SG4 gives HfTiPd4O12 in C2/m (remark: doubtful) a hole mass (harmonic mean over directions) of 1.260 m_e.
PBEsol+D3(BJ) gives SiGeS4 in P21 a hole mass (harmonic mean over directions) of 1.486 m_e.
r2SCAN meta-GGA gives cotunnite-type calcium fluoride a hole mass (harmonic mean over directions) of 2.263 m_e.
vdW-DF3-opt1 gives BaSrBi4O12 in C2/m (remark: doubtful) a hole mass (harmonic mean over directions) of 4.067 m_e.
r2SCAN meta-GGA predicts that Ra2TlTaO6 in Fm-3m (remark: doubtful) has a hole mass (harmonic mean over directions) of 0.766 m_e.
r2SCAN meta-GGA predicts that Cs2YbBr4 in I4/mmm has a hole mass (harmonic mean over directions) of 2.420 m_e, a shear modulus (Hill average) of 8.08 GPa, a Young's modulus (Hill average) of 21.03 GPa, an elastic constant C11 of 41.92 GPa, an elastic constant C12 of 5.74 GPa and an elastic constant C13 of 7.63 GPa.
rev-vdW-DF2 gives B3N2P in I-4m2 (remark: doubtful) a hole mass (harmonic mean over directions) of 0.299 m_e.
DFT-LDA gives In2GaP2As in Cm (remark: doubtful: the gap is so narrow that the bands may be inverted) a hole mass (harmonic mean over directions) of 0.060 m_e.